compound  space group  theory  result
orthorhombic CrWO4  Cmmm  r²SCAN+U  calculated smallest direct gap 1.14 eV
GdYb4O5  I4/mmm  DFT-r2SCAN  ΔH_f -3.1 eV atom⁻¹
trigonal Re2SiO6  P-31m  r²SCAN+U  magnetization M 0.0 μ_B/atom
tetragonal YTi2Ga4  I4/mmm  DFT-r2SCAN  calculated density 6.22 g/cm3; E_hull (compound itself excluded from the hull) 24 meV per atom; energy of cohesion 4.16 eV atom⁻¹; Fermi-level density of states 0.51 per eV per atom
CuAlS2  P3m1  DFT-r2SCAN  magnetization M 0.0 μ_B/atom
Li4BaS3  I-42m  r²SCANh  magnetization M 0.0 μ_B/atom
KNaAl2S4  I-4  DFT-HSE06  calculated smallest direct gap 4.57 eV
La2SbS5Br  Pnma  DFT-r2SCAN  volume 25 Å^3/atom
Y3Fe7Ni2  R-3m  DFT-r2SCAN  largest atom-resolved magnetic moment 2.71 μB; μ_0M_s 1.00 T; absolute spin polarisation at the Fermi level 48 %; magnetic energy difference ΔE = E_other − E_FM (lowest-energy other order) 8 meV per magnetic atom
rhombohedral CsRbAu2  R-3m  DFT-PBE  ΔH_f -0.3 eV atom⁻¹
hexagonal Mn3Fe3Si2P  P-62m  DFT-PBE  magnetization M 1.4 μ_B/atom
trigonal Cr3SBr7  P3m1  r²SCAN+rVV10  volume 25 Å^3/atom
tetragonal V5Ir3  P-4m2  DFT-r2SCAN  volume 14 Å^3/atom
Ba3Tm2O6  C2/m  DFT-HSE06  calculated density 6.99 g/cm3; E_hull (compound itself excluded from the hull) 61 meV per atom
triclinic C5H4O2S2  P-1  r²SCAN+D4  volume 12 Å^3/atom
monoclinic VSiP  C2/m  DFT-r2SCAN  magnetization M 0.0 μ_B/atom
orthorhombic MgNi2Bi4  Fmmm  r²SCAN+rVV10  volume 24 Å^3/atom
hexagonal GdAgGe  P63mc  DFT-r2SCAN  G 48 GPa; Young's modulus 121 GPa
monoclinic Lu2HfO5  C2/c  DFT-PBE  ΔH_f -3.5 eV atom⁻¹
monoclinic NaCo3O6  Cm  DFT-PBEsol  calculated density 4.33 g/cm3; Fermi-level density of states 0.78 per eV per atom
rhombohedral Zr2Fe3Co  R-3m  DFT-r2SCAN  largest atom-resolved magnetic moment 2.59 μB; μ_0M_s 0.92 T; absolute spin polarisation at the Fermi level 7 %; magnetic energy difference ΔE = E_other − E_FM (lowest-energy other order) 63 meV per magnetic atom
tetragonal AgIn5Se8  P-42m  DFT-PBE  magnetization M 0.0 μ_B/atom
orthorhombic Li2Ru  Ibam  r²SCAN+rVV10  largest atom-resolved magnetic moment 0.57 μB; μ_0M_s 0.00 T; absolute spin polarisation at the Fermi level 0.0 %; magnetic energy difference ΔE = E_other − E_FM (lowest-energy other order) -6.2 meV per magnetic atom
hexagonal Li3Sc2Mg2B2  P-6m2  DFT-r2SCAN  G 25 GPa; Young's modulus 63 GPa